Calculated properties

formula & space group & case & method & remark & result & measured \\
\hline
chalcopyrite LiInSe₂ & I4̄2d & Va_In[0] defect & r2SCAN+rVV10 & - & change in total cell magnetization due to one vacancy 1 μ_B & - \\
rhombohedral CdInSbTe & R3m & - & r2SCAN+rVV10 & - & ρ 5.70 g/cc; decomposition energy (negative if stable) 14 meV per atom; E_coh per atom 2.66 eV per atom & - \\
Pb15SnTe16 & Im-3m & (310) surface & r2SCAN & - & surface energy per unit area 0.25 J/m² & - \\
cubic Ti₇MoN₈ & Fm3̄m & - & r2SCAN & - & ρ 5.91 g/cc; decomposition energy (negative if stable) 29 meV per atom; E_coh per atom 6.53 eV per atom; electronic DOS g(EF) 0.40 per eV per atom & - \\
orthorhombic YSc₃O₆ & Ibca & - & r2SCAN & - & self-trapped hole (STH) binding energy 0.584 eV; self-trapped hole (STH) level above Ev 1.69 eV & - \\
Ca2SnO4 & Pbam & - & HSE06 & - & calculated Eg^dir 4.62 eV; bandgap calculated with spin–orbit coupling (SOC) 4.53 eV & band gap 5.05 eV \\
orthorhombic Ho₃SbO₇ & Cmcm & - & r2SCAN & - & decomposition energy (negative if stable) -47 meV per atom & - \\
Sc4AuS2 & Cmcm & neutral S vacancy & r2SCAN & - & change in total cell magnetization due to one vacancy 0.00 μ_B & - \\
orthorhombic CsDyCdSe₃ & Cmcm & Va_Se[0] defect & r2SCAN+rVV10 & 4f moments left out & change in total cell magnetization due to one vacancy 0.00 μ_B & - \\
monoclinic BaTe₂F₁₀ & C2/c & - & r2SCAN+rVV10 & - & self-trapping energy of the electron polaron 2.06 eV; separation between the self-trapped electron level and the bottom of the conduction band 4.73 eV & - \\
Ba2AgO2Br2 & I4/mmm & - & r2SCAN+rVV10 & - & incompressibility 55 GPa & - \\
orthorhombic ordered CdTe₀.₇₅Se₀.₂₅ & Pmm2 & - & r2SCANh & - & magnetization M 0.00 Bohr magnetons per atom & - \\